First-principles data

low quartz (O₂Si), Si vacancy, charge -3, spin 1/2, about C1 symmetry, nucleus: O with 2 Si at 1.61 to 1.62 Å, part of the defect, 3.55 Å from the atom with the most spin by HSE06 (remark: HSE06, which gave the structure, may spread the hole too far) => a_iso(¹⁷O) 0.10 MHz, axial component of the ¹⁷O hyperfine tensor, (A∥ − A_iso)/2 -0.18 MHz, ¹⁷O NQCC -6.03 MHz, EFG asymmetry parameter η 0.20, integrated spin magnetization in the atom's Voronoi volume -0.001 electrons